With r2SCAN, we obtain for a Co dopant on a Ru site (CoRu) in ZrRuIrAl in F4̄3m (substitution level 1/8) a lattice constant a of 6.279 Å, a mean distance from the doped site to its 8 nearest neighbours of 2.703 Å and a change in volume per atom of -0.266 %.
With PBEsol, we obtain for the (0001) Li₃As surface in P6₃/mmc (film thickness 7.8 Å) an ionization energy of 2.97 eV.